rupture of the Si-N bond of Si(NHSiH3)2(NH2)-NH2 (cluster model of silicon nitride) in aqueous solution by the anion HO2⁻ with its O-O bond kept (1 M etchant, 3 more waters treated explicitly, associative channel) was studied in PBE0-D3(BJ)/SMD//B3LYP-D4 (remark: this method missed its lab check), where its ΔGPC relative to isolated reactants (T = 25 °C) equals -37.6 kJ mol⁻¹.
The band of the Si-O stretch of OH bonded to Si (mixed with the motion of the slab's own bonds; bend of OH bonded to Si; the higher in wavenumber of 2 such; 6 modes per cell) at the reacting site after the step Zr-O-H* + HfCl4 → Zr-O-HfCl3* + HCl (earlier: ZrCl4 binds at O-H and loses Cl as HCl, then H2O replaces the grafted group's Cl with OH, releasing HCl (three times)) on Q³ α-cristobalite SiO2(101) surface (4.9 SiOH nm⁻²) (supercell cross-section 1.6 nm²) was studied in rev-vdW-DF2 (remark: the product may have lower forms), where its average length of the bonds undergoing the stretching vibration equals 1.632 angstrom.
the reaction 26 TiSi(s) + Ti(N(CH3)2)3Cp(g) → 13 TiSi2(s) + 11 TiC(s) + 3 TiN(s) + 23/2 H2(g) was studied in optB88-vdW//rev-vdW-DF2 (remark: this method missed its lab check, putting depositions too far uphill), where its electronic contribution to the reaction energy equals -9.02 eV, its ΔrG at 200 °C, pi = 1 bar for every gas equals -17.53 eV, its ΔrG at 300 °C, pi = 1 bar for every gas equals -18.74 eV and its ΔrG at 400 °C, pi = 1 bar for every gas equals -19.95 eV.
Within CCSD(T)//ωB97X-D3(BJ), gas-phase ligand exchange between IrF6 and Ga(CH3)3 to form Ir(CH3)F5 and Ga(CH3)2F (remark: not checked against measurements; strong spin-orbit coupling is left out) is found to have a heat of reaction ΔH at 298 K of -141.3 kJ mol⁻¹.
Within r2SCAN+rVV10, a short-circuited W(110)/Hf0.5Zr0.5O2(001)/W(110) capacitor with a polar Pca2_1 film (8 cation planes thick, ordered alloy, bcc W strained to fit the film, abrupt single-domain model, polarization counted from cubic fluorite, with 1/2 N added for each outermost cation at its top interface, at the bottom electrode) (remark: this method missed its lab check; includes any change in the interface's bonding) is found to have an n-type Schottky barrier for P away from the electrode relative to P toward it of -0.50 eV and an effective screening length of the electrodes of -0.038 angstrom.
Within LC-ωPBE-D3(BJ)/SMD//B3LYP-D4, wet-etch cleavage of the Si-C bond of SiF3-CH2F by F⁻ in water (cluster stand-in for an as-deposited or plasma-exposed low-k film) (1 M etchant, 3 more waters treated explicitly, associative channel) (remark: this method missed its lab check; no saddle was found, so a constrained structure stands in for it) is found to have a G(TS1) − G(separated reactants) for Si–F formation at 25 °C of 33.2 kJ mol⁻¹.
An O atom (bonded to 1 In and 2 Ga; 2.32 Å from the defect) at interstitial H (charge -1; as a hydroxyl; nearest metals In at 2.4 Å, Ga at 2.4 Å, In at 2.6 Å, In at 2.6 Å and In at 3.1 Å) in amorphous In-Ga-O with In:Ga = 2:1 was studied in r²SCAN (remark: not checked against measurements; a learned potential made the glass; metals trap two of the electrons, and in HSE06 such forms are almost never as stable as charge +1; includes a lasting rearrangement of the glass; without the cell's charged background, about 0.2 eV higher per unit of positive charge; with the core hole its sign may differ), where its initial-state O 1s binding energy relative to the average for oxygen in the defect-free film equals 0.10 eV and its initial-state O 1s core-level binding energy shift relative to the same atom in the defect-free structure equals -0.03 eV.
An ordered monolayer of the phosphonic acid C11H23O3P (R-PO(OH)2 → RPO3H* + ½ H2, R = undec-10-enyl) on clean Al(111) single-crystal surface (packing density 4.15 molecules/nm², 2 per supercell) was studied in rev-vdW-DF2, where its tail gauche bond count equals 0 per cell, its average number of molecule–surface bonds equals 2 per molecule and its average distance from the adsorbate's O to the surface Al atoms it is bonded to equals 1.94 angstrom.
A W dopant on a Hf site (W_Hf) in ferroelectric orthorhombic hafnium oxide (charge -1, spin 3/2, about C1 symmetry, nucleus: W with 6 O at 2.07 to 2.23 Å, part of the defect and with the most spin) was studied in DD-PBE0 on HSE06 geometries (remark: the electron may be partly the host's own), where its Voronoi atomic spin population ρ equals 2.215 electrons.
Within r2SCAN+rVV10, the short-circuited TiN(111)/Pca2_1-Hf0.5Zr0.5O2(001)/TiN(111) heterostructure with each electrode terminated by its N plane (8 cation planes thick, ordered alloy, rock-salt TiN strained to fit the film, abrupt single-domain model, polarization counted from cubic fluorite, with 1/2 O added and 1/2 H added for each outermost cation at its top interface, polarized away from the top interface) (remark: not checked against measurements) is found to have a mean out-of-plane polar shift between the cation and anion sublattices in the bulk of 0.29 angstrom.
An O atom (bonded to 1 In and 3 Zn at 1.95 to 2.08 Å) (the lower in coupling of 2 such) in amorphous In-Zn-O with In:Zn = 1:3 (sample 5, generated by quenching, no defect introduced) was studied in HSE06 on r2SCAN geometries (remark: such values missed their lab check; a learned potential made the glass), where its ¹⁷O QCC (C_Q) equals 1.77 MHz.
Within PBEsol ΔSCF on r2SCAN+rVV10 geometries, a C atom (bonded to 3 C, and to Rh of the surface) of intact adsorbed Pt(MeCp)Me3 on uncovered (111) face of rhodium (1.01 nm⁻² coverage) (remark: its lab check passed, but had no case like this; partly dissociated, with a bond stretched by over 18%) is found to have an EB(C 1s) (EF = 0, calibrated to one experimental line) of 283.81 eV.
One impact of a neutral 25 eV Kr atom on Mo(110) without adsorbates (normal incidence, impact parameters 0.87 Å to top-layer Mo and 0.84 Å to Mo at depth 2.1 Å, slab at 0 K, depth measured from the topmost host atom, positive inward) was studied in r2SCAN molecular dynamics (remark: one trajectory, not a mean), where its E_kin,slab(t = 249.3 fs) equals 8.36 eV and its E_kin,slab(t = 375.3 fs) equals 4.72 eV.
Within r2SCAN ΔSCF on r2SCAN+rVV10 geometries, a surface N atom (bonded to 2 H and Si, and to Si of the adsorbate; donating an H bond to N; 0.1 Å below the adsorbate-free surface's top heavy atom) beside intact adsorbed SiH2I2 on Si(100)-(2×1) with every dimer capped by one NH2 and one H, the NH2 groups aligned on one side of the row (0.85 nm⁻² coverage) (remark: its lab check passed, but had no case like this; at best metastable, as a reacted form is lower) is found to have a BE(N 1s) relative to E_vac of the surface prior to adsorption (single-line experimental calibration) of 403.25 eV.
a single V adatom on clean TiN(100) was studied in RPBE (remark: the same calculation in r2SCAN+rVV10 missed its lab check on metal adatoms; the program warned about an electronic state), where its ΔE_ads from the free atom (negative = exothermic) equals -2.008 eV.
Within r2SCAN on PBEsol geometries, randomly placed Cu atoms on Al sites in Al3Sc (space group Pm-3m) (2.9 per 100 lattice sites, or 4% of the Al sites) is found to have a density of states at the Fermi level of 0.30 states/(eV atom).
Within HSE06 on r2SCAN geometries, an O atom (bonded to 2 Ga; to 3 Ga without the defect; 3.11 Å from the defect) at an O vacancy (charge +2; the missing O was bonded to 2 Ga; nearest metals Ga at 2.5 Å, Ga at 2.9 Å, Ga at 3.2 Å, Ga at 3.4 Å and Ga at 3.6 Å) in amorphous Ga2O3 (remark: such values missed their lab check; a learned potential made the glass; includes a lasting rearrangement of the glass) is found to have a ¹⁷O QCC (C_Q) of -5.31 MHz.
beryllium (space group #194) (shear plane (0001), shear direction [1-100], remaining stresses zero) was studied in r²SCAN, where its frequency of the softest non-translational phonon mode in a small supercell under 12.2% shear strain (negative values denote imaginary modes) equals 8.55 THz.
Within harmonic transition-state theory on RPBE//rev-vdW-DF2, the reaction Ir(C2H4)2(Cp)* → Ir(C2H4)2* + (Cp)* on Ir(111) precovered with 1.9 (Cp) per nm² (1.61 nm² cell) (remark: the layer has a lower arrangement that the search missed; the path may rise further; only an estimate, as no saddle converged; may be too fast, as any rise to the separated fragments isn't counted; the reactant is unbound in this method, so this means little) is found to have a log10 of the forward rate constant in s⁻¹ at 200 °C of -4.6, a log10 of the forward rate constant in s⁻¹ at 300 °C of -1.6 and a log10 of the forward rate constant in s⁻¹ at 400 °C of 0.5.
A Zn atom (bonded to 4 O; 3.97 Å from the defect) at an O vacancy (charge +2; the missing O was bonded to 4 Zn; nearest metals Zn at 1.9 Å, Zn at 2.0 Å, Zn at 2.2 Å, Zn at 2.5 Å and Zn at 3.4 Å) in a-InGaZnO (In:Ga:Zn = 1:1:4) was studied in r²SCAN (remark: such values missed their lab check; a learned potential made the glass; includes a lasting rearrangement of the glass), where its C_Q (e²qQ/h) of ⁶⁷Zn equals 29.1 MHz and its quadrupolar asymmetry equals 0.68.
Within HISS, near-interfacial oxygen vacancy in the Al2O3/Ge(001) system (2.5 Å into the amorphous Al2O3 from interface 1, the upper (001) face of Ge against Al2O3, total charge +1, reaction: H in the O vacancy → the vacancy + H on a nearby anion) (remark: one path at one site in one model; an end point may not be fully relaxed; more than one step, with one saddle converged; the path dips below its end; not checked against measurements) is found to have an ETS − EFS of 0.12 eV.
Within r2SCAN+rVV10, a 5-atom rhenium cluster supported on clean CoSi2(111) with Si-Co-Si trilayer termination (most stable configuration found, no reaction with the surface) (remark: this method missed its lab check; rests on an intact structure that is metastable against reacting with the surface; the flat form isn't level) is found to have a binding energy per atom relative to isolated adatoms (positive = bound) of -0.86 eV, an energy per atom relative to the bulk metal of 1.34 eV, a per-atom atomization energy of the supported cluster, to free atoms and the bare surface of 6.62 eV and an energy cost of dividing into two surface-bound clusters with 3 and 2 atoms of 2.84 eV.
Within PBEsol + transition-state theory with r2SCAN vibrations, Al6Re (space group #63) (0.2 at% Re above stoichiometry) (remark: the same calculation in r2SCAN missed its lab check on diffusion in compounds; a lower path may exist) is found to have an Ea of the net-transport (non-tracer) diffusivity of Al along b at 300 °C of 1.56 eV, a log10 D_Al (cm²/s) at 100 °C, ∥ b, net transport, not tracer of -23.6, a log10 D_Al (cm²/s) at 300 °C, ∥ b, net transport, not tracer of -16.2 and a log10 D_Al (cm²/s) at 400 °C, ∥ b, net transport, not tracer of -14.2.
Ti diffusion along the coincidence interface of Ir(111) with O-terminated α-quartz SiO2(0001) (matched at 13:4 surface cells, rotated by 13.9°, SiO2 strained by -0.4% and -0.4%) was studied in r²SCAN (remark: this method missed its lab check; an idealized interface), where its activation energy for migration of the Ti–vacancy pair on Ir sites along [-101] equals 2.60 eV, its activation energy for migration of the Ti–vacancy pair on Ir sites along [1-21] equals 2.60 eV, its Em of the Ti interstitial/interstitialcy along [-101] equals 2.15 eV and its Em of the Ti interstitial/interstitialcy along [1-21] equals 2.15 eV.
TiAl (space group P4/mmm) (L10 structure, in shear on (111) along [1-10], other stresses relaxed) was studied in r²SCAN (remark: run without spin, though a magnetic state lies lower at the highest stress), where its shear stress (true) at 21% applied shear strain equals 8.32 GPa, its shear stress (true) at 22.8% applied shear strain equals 8.22 GPa and its shear stress (true) at 24.5% applied shear strain equals 7.70 GPa.
Within DD-r2SCAN, Ga on Zn's site next to a vacancy of In in InGaZnO4 (space group P2/m) (with its cations ordered, on the In site with 6 O neighbours at a mean 2.19 Å, net spin 2 μB at charge 0 and 1 μB at charge -1) (remark: one charge is never the lowest (negative U); the same atoms are lower as another defect) is found to have a generalized coordinate change ΔQ, charge states 0/-1 of 3.53 amu^½ Å and a maximum ionic displacement between the 0 and -1 charge states of 0.21 angstrom.
Within r2SCAN-D4/SMD//B3LYP-D4 with no outer waters, the electrode reaction [Sn(C6H5O7)(OH)3]²⁻ + 2H⁺ + 2e⁻ ⇄ [Sn(C6H4O7)(H2O)]²⁻ + 2H2O (aqueous) (ligand, in any protonation state: citrate) (remark: the same calculation in ωB97M-V/SMD missed its lab check; the method's mean absolute error on like measurements is 0.26 V) is found to have a standard reduction potential vs. SHE of 0.02 V.
Within ωB97M-V//ωB97X-D3(BJ), the protolysis reaction Al(CH3)2Cl(g) + CH3C(O)OH(g) → Al(CH3C(O)O)(CH3)2(g) + HCl(g) is found to have an Eckart tunnelling factor κ at 100 °C for the highest TS of 1, an Eckart tunnelling factor κ at 200 °C for the highest TS of 1, an Eckart tunnelling factor κ at 300 °C for the highest TS of 1 and an Eckart tunnelling factor κ at 400 °C for the highest TS of 1.
Within r²SCAN, Ti interstitial at the Lomer dislocation in germanium (space group #227) (Burgers vector 1/2⟨110⟩, line along ⟨110⟩, glide plane (001), core structure: 5/7 ring, one defect per 16.1 Å of line) (remark: the crystal between the cell's cores is strongly sheared) is found to have a nearest-neighbour distance of Ti in the bulk, charge state +2 of 2.57 angstrom, a Löwdin atomic charge on Ti in the bulk (q = +2) of 0.72 e and a m_Hirshfeld(Ti) in the bulk, q = +2 of 1.31 μ_B.
N_O in amorphous Ga-Zn oxide (Ga:Zn = 2:1) (O site, first coordination shell in the undefected structure: 2 Ga (1.82, 1.95 Å) + 1 Zn (1.98 Å)) was studied in r²SCAN (remark: a learned potential made the glass; not checked against measurements, and a related check on crystals missed; one site in one model), where its (+1/−1) charge transition level above the VBM equals 1.32 eV.
the cleavage of the Ge–O bond by HF in water for the Ge(OH)3-OSiH3 cluster model of oxidized SiGe (associative path, 1 extra explicit water, 1 M etchant) was studied in LC-ωPBE-D3(BJ)/SMD//B3LYP-D4 (remark: this method missed its lab check; the change with temperature is unreliable), where its log10 of the Eyring rate constant per bond (s⁻¹) at 80 °C and 1 M etchant equals 3.9.
the surface step Si3H8* → SiH3SiH2* + SiH3* on Si-terminated tetragonal MoSi2(112) with a preadsorbed F coverage of 14.5 nm⁻² (cell cross-section 1.24 nm^2) was studied in optB88-vdW//rev-vdW-DF2 (remark: the same calculation in rev-vdW-DF2 missed its lab check on clean surfaces' barriers; the surface itself rearranges; the layer rearranges into a lower form than its reference; the layer has a lower arrangement that the search missed; counts from the reactant's rearranged layer; may include a further rebuilding of the surface; no saddle, and the path may rise further), where its proposed-path barrier height above the adsorbed initial state equals 2.53 eV.